r2SCAN meta-GGA run on LiCu3 in I4/mmm finished: shear modulus μ = 43 GPa, modulus of elasticity in tension = 113 GPa
r2SCAN meta-GGA run on PdF2-type magnesium fluoride finished: net magnetic moment μ = 0.00 μ_B/atom
r2SCAN meta-GGA run on Hf8N5 in P-4m2 finished: shear modulus μ = 91 GPa, modulus of elasticity in tension = 240 GPa
r2SCAN+rVV10 run on Cd2Sn2SbP3(100) in C2 finished: surface energy σ = 0.71 J/m2